r2SCAN predicts that the 193Ir Mössbauer effect in monoclinic Sc2Ir2Zn (space group C2/c, #15) has an isomeric shift of iridium referred to Ir metal of 1.81 mm/s. r2SCAN predicts that the 193Ir Mössbauer spectrum of BaIr2GaB (space group I4mm) has an isomeric shift of iridium referred to Ir metal of 0.17 mm/s.